Calculated properties

## thermal ALD of Ir on Ir(111) from Ir(MeCp)(cod), then CH3CH2I, then H2, doses: 10 Pa for 2 s then 100 Pa for 10 s then 100 Pa for 10 s, with 5 s purges, cod: 1,5-cyclooctadiene
a mean-field microkinetic model on rev-vdW-DF2 (worse than guessing on published processes) results
remark: this model missed its lab check; the model has no sink for the precursor's carbon, so any that stays limits growth; no growth of Ir, with solid C favoured; that may be false, as this functional puts deposition too far uphill; not yet steady
net Ir growth per cycle at 300 °C: 0.012 atoms/nm²

## thermal ALD of IrSi on Si-terminated IrSi(011) (axes b < a < c) from Ir(acac)3, then SiCl4, then H2, doses: 10 Pa for 2 s then 100 Pa for 10 s then 100 Pa for 10 s, with 5 s purges, acac: acetylacetonate
a mean-field microkinetic model on optB88-vdW//rev-vdW-DF2 (worse than guessing on published processes) results
remark: this model missed its lab check; growth from the precursor alone may be false; the model has no sink for the precursor's carbon, so any that stays limits growth; unlimited, CVD-like growth from an endless supply of gas, off the film's composition, with solid SiO2 favoured
net Ir growth per cycle at 400 °C: 6.6 atoms/nm²
net Si growth per cycle at 400 °C: 1.0 atoms/nm²